DFT results

r2SCAN+rVV10 predicts that 1,3-dimethylimidazol-2-ylidene adsorbed on Si(100)-(2×1), with one OH and one H on each dimer, and every OH on the same side of the row (coverage 0.85 per nm², intact) (remark: at best metastable, as a reacted form is lower in r2SCAN+rVV10) has a shortest nonbonded C···H distance between adsorbate C and surface H of 1.80 Å.
B2GP-PLYP-D3(BJ)//ωB97X-D3(BJ) gives the gas-phase ion-pair formation e⁻ + GaCl2(OiPr) → GaCl(OiPr)⁺ + Cl⁻ + e⁻ (remark: not checked against measurements) a thermodynamic energy threshold E$_{thr}$ at 0 K of 8.10 eV.
r2SCAN+rVV10 predicts that the reaction HfCpCl3 → Hf(C5H5)Cl2* + Cl* (HfCpCl3 = trichloro(cyclopentadienyl)hafnium) at a full inhibitor layer of bis(dimethylamino)dimethylsilane (bound by SiMe2(NMe2)2 → SiC6H17N2* + ½ H2; 1.9 per nm²), less one molecule per cell, on clean (0001) surface of ruthenium (1.57 nm² cell) has a Hf–Cl distance between the reacting atoms in the transition state of 2.90 Å, a Hf–Ru distance between the reacting atoms in the transition state of 2.95 Å and a Cl–Ru distance between the reacting atoms in the transition state of 2.41 Å.
LAK on r2SCAN geometries predicts that an O atom (bonded to 2 Ga and 1 Zn; 2.50 Å from the defect) at an O vacancy holding two H (charge 0; as two H on metals; the missing O was bonded to 2 In and 1 Ga; nearest metals In at 1.8 Å, Ga at 1.8 Å, In at 2.3 Å, Ga at 3.1 Å and Ga at 3.2 Å) in amorphous indium gallium zinc oxide with an atomic ratio of In:Ga:Zn = 1:3:2 (remark: such values missed their lab check; a learned potential made the glass) has a ¹⁷O C_Q of 5.12 MHz.